Q: What does PBEsol on HSE06 geometries give for the Ir_Zn defect in zinc monoxide (charge +2, spin 1/2, about Cs symmetry, nucleus: Zn with 4 O at 1.94 to 2.01 Å, 3.5 Å from the atom with the most spin, mean of 2 alike) (remark: sensitive to the k-mesh; the isotropic part lacks core polarization)?
A: The isotropic ⁶⁷Zn hyperfine coupling a is 25.5 MHz and the axial ⁶⁷Zn hyperfine coupling b (A∥ = a + 2b) is 1.89 MHz.

Q: What does HSE06 give for the Zn_In–Ga_In pair in bixbyite diindium trioxide (Ia-3) (charge 0, spin 1/2, on the In site with 6 O at a mean 2.18 Å and the In site with 6 O at a mean 2.19 Å, about C1 symmetry, nucleus: Zn with 5 O at 2.00 to 2.30 Å, part of the defect, 2.66 Å from the atom with the most spin) (remark: a lower, rearranged state exists; the isotropic part lacks core polarization)?
A: The isotropic ⁶⁷Zn hyperfine coupling a is -16.7 MHz and the axial ⁶⁷Zn hyperfine coupling b (A∥ = a + 2b) is 1.14 MHz.

Q: What does HSE06 give for vanadium (V, which isn't a vacancy) on Ga's site in InGaZnO4 (P2/m) (Ga and Zn ordered in rows, charge 0, spin 1, about Cs symmetry, nucleus: Zn with 4 O at 1.98 to 2.00 Å, 3.18 Å from the atom with the most spin, mean of 2 alike) (remark: the isotropic part lacks core polarization)?
A: The isotropic ⁶⁷Zn hyperfine coupling a is 4.07 MHz and the axial ⁶⁷Zn hyperfine coupling b (A∥ = a + 2b) is 0.17 MHz.

Task: estimate the r2SCAN on HSE06 geometries result for the Zr_Ga–Zn_Ga pair in beta-gallium sesquioxide (charge +1, spin 1/2, on the Ga site with 4 O at a mean 1.84 Å and the Ga site with 6 O at a mean 2.00 Å, about C1 symmetry, nucleus: Zn with 4 O at 1.90 to 1.98 Å, part of the defect, 1.98 Å from the atom with the most spin) (remark: the isotropic part lacks core polarization).
Answer: isotropic ⁶⁷Zn hyperfine coupling a -11.5 MHz and axial ⁶⁷Zn hyperfine coupling b (A∥ = a + 2b) -1.84 MHz

Q: What does r2SCAN on HSE06 geometries give for the Zn_Al–Ca_Al pair in aluminium nitride (charge -1, spin 1/2, about Cs symmetry, nucleus: Zn with 4 N at 1.99 to 2.03 Å, part of the defect, 2.03 Å from the atom with the most spin) (remark: the isotropic part lacks core polarization)?
A: The isotropic ⁶⁷Zn hyperfine coupling a is -22.9 MHz and the axial ⁶⁷Zn hyperfine coupling b (A∥ = a + 2b) is 3.45 MHz.

Task: estimate the r2SCAN on HSE06 geometries result for the Zn_Sn–Ta_Sn pair in rutile tin(IV) oxide (P4_2/mnm) (charge +1, spin 1, about C1 symmetry, nucleus: Zn with 4 O at 1.94 to 2.22 Å, part of the defect, 2.31 Å from the atom with the most spin) (remark: the isotropic part lacks core polarization).
Answer: isotropic ⁶⁷Zn hyperfine coupling a -8.69 MHz and axial ⁶⁷Zn hyperfine coupling b (A∥ = a + 2b) 0.80 MHz